La2Ag5Al5 (Pmmm), (001) surface / the study of adsorption in HSE06 (starting from r2SCAN's structures) / E_ads of COOH (HSE06): -1.83 eV / HSE06-calculated ΔΔE_ads(COOH − HCOO): 1.349 eV / E_ads of HCOO (HSE06): -3.18 eV
AlZnAu (#70), (1 0 1) facet / the study of adsorption in HSE06 (starting from r2SCAN's structures) / E_ads of COOH (HSE06): -1.00 eV
LaNi5Zn7 (Imm2), (001) surface / the study of adsorption in HSE06 (starting from r2SCAN's structures) / E_ads of COOH (HSE06): -1.39 eV / HSE06-calculated ΔΔE_ads(COOH − HCOO): 1.447 eV / E_ads of HCOO (HSE06): -2.84 eV
Al5Ni2La (#71), (1 0 3) facet / the study of adsorption in HSE06 (starting from r2SCAN's structures) / E_ads of COOH (HSE06): -1.58 eV / HSE06-calculated ΔΔE_ads(COOH − HCOO): 0.974 eV / E_ads of HCOO (HSE06): -2.55 eV
Cu13Ge2 (P-1), (113) surface / the study of adsorption in HSE06 (starting from r2SCAN's structures) / E_ads of COOH (HSE06): -0.13 eV / HSE06-calculated ΔΔE_ads(COOH − HCOO): 0.935 eV / E_ads of HCOO (HSE06): -1.07 eV
Sn3AgBa3 (#44), (0 0 1) facet / the study of adsorption in HSE06 (starting from r2SCAN+rVV10's structures) / E_ads of COOH (HSE06): -1.26 eV
Ca2Ni7P4 (Pmn21), (130) surface / the study of adsorption in HSE06 (starting from r2SCAN's structures) / E_ads of COOH (HSE06): -1.86 eV / HSE06-calculated ΔΔE_ads(COOH − HCOO): 0.49 eV / E_ads of HCOO (HSE06): -2.35 eV